DFT results

Formula; Space group; Theory; C11 [GPa]; C12 [GPa]; C13 [GPa]; C33 [GPa]; C44 [GPa]; C66 [GPa]
Ni₄La₂Si₃P; P4mm; r2SCAN; 240; 74.0; 86.6; 162; 87.3; 59.2